Q: What does r2SCAN give for the (130) facet of ThSn2 (space group No. 63)?
A: The surface energy is 1.0 J/m2.

Task: estimate the HSE06 with spin-orbit coupling where it matters, at 300 K result for yttrium indium oxide (YInO3) (space group No. 185).
Answer: density-of-states mass of the electrons in HSE06 0.40 mₑ

Q: What does r2SCAN give for Ta6Nb3Te2S3 (space group No. 11)?
A: The volume is 19 Å³/atom.

Q: What does r2SCAN+rVV10 give for Li5Sn2Bi (space group P-3m1)?
A: The magnetic moment is 0.0 μB/atom.

Q: What does HSE06 with spin-orbit coupling where it matters, over all directions give for Ca2SnO4 (space group Pbam)?
A: The electron effective mass is 0.39 m_e.

Task: estimate the r2SCAN result for the (311) facet of CeRh2Au (space group No. 225).
Answer: surface energy 1.1 J/m2

Q: What does r2SCAN give for Li2BrCl (space group No. 166)?
A: The bulk modulus is 31 GPa.

Q: What does r2SCAN+rVV10 give for NiPd2Te2 (space group P63/mmc)?
A: The volume is 21 Å³/atom.

Task: estimate the r2SCAN result for Sc2FeAl4Si2 (space group No. 139).
Answer: mean energy of a set of vacancies 1.80 eV

Q: What does r2SCAN, with faces that a learned potential relaxed and DFT didn't give for NbRu (space group P4/mmm)?
A: The formation energy of a 5 nm particle, from slabs that a learned potential relaxed and DFT didn't is 0.098 eV per atom.

Q: What does r2SCAN give for Sr6GaN5 (space group No. 193)?
A: The electronic permittivity by r2SCAN is 5.35.

Q: What does r2SCAN give for the (211) facet of CoPt8 (space group No. 139)?
A: The surface energy is 2.0 J/m2.

Q: What does r2SCAN give for YCr2B6 (space group Immm) (no spin)?
A: The volume is 9 Å³/atom.

Task: estimate the r2SCAN result for La7Tl3N2 (space group No. 65).
Answer: magnetic moment 0.0 μB/atom

Task: estimate the r2SCAN+rVV10 result for the (010) facet of Ca2BiCrO6 (space group No. 36) (atoms: as cut).
Answer: semilocal ionisation energy 5.00 eV and semilocal electron affinity 4.54 eV

Task: estimate the PBEsol against the same mixture relaxed again result for Zr3GeN (space group No. 63) (compare: mixture).
Answer: energy in PBEsol above the mixture of its competing phases -46 meV per atom

Task: estimate the r2SCAN result for Cu in dilute solid solution in TiNb4Mo3 (space group No. 47).
Answer: heat of solution of Cu 0.44 eV, heat of solution of Cu at saturation 0.79 eV, change of volume by one atom of Cu -4.4 Å³ and excess of the heat at saturation over that from the element 0.35 eV

Q: What does r2SCAN give for the (001) surface of CdIn2Br4 (space group Pbam)?
A: The surface energy is 0.1 J/m2.

Q: What does r2SCAN give for interstitial F (F_i) in IrGe4 (space group No. 152)?
A: The binding energy of one added F atom is 2.06 eV, the volume that one added F atom takes up is 10.5 Å³ and the change of the cell's net moment with one F atom added is 0.00 μB.

Task: estimate the r2SCAN result for GdNi2Ga (space group Pna21).
Answer: density 8.95 g/cm³, energy above competing phases 12 meV/atom, cohesive energy 4.55 eV/atom and states at Fermi level 0.63 per eV per atom

Task: estimate the r2SCAN result for Pd4Ge (space group P-1).
Answer: density 11.08 g/cm³, energy above competing phases 25 meV/atom, cohesive energy 4.39 eV/atom and states at Fermi level 0.47 per eV per atom

Q: What does r2SCAN+rVV10 give for the (100) facet of inverse perovskite La3InN?
A: The surface energy is 1.0 J/m2.

Q: What does HSE06 (on a learned potential's structures, which DFT didn't relax again where its forces were small, with any size correction from that potential's own relaxations, and in HSE06's lattice) give for Mg2VO3 (space group No. 139) (ion: Cu, by: interstitial, directions: 1)?
A: The migration barrier for interstitial Cu along the easiest path, by HSE06 is 0.237 eV.

Task: estimate the r2SCAN+rVV10 result for Fe4AlGe (space group No. 12).
Answer: elongation of the equilibrium shape 1.12, flatness of the equilibrium shape 1.04, mean surface energy of the equilibrium shape 2.008 J/m², formation energy of a 5 nm particle 0.079 eV per atom and sphericity of the equilibrium shape 0.94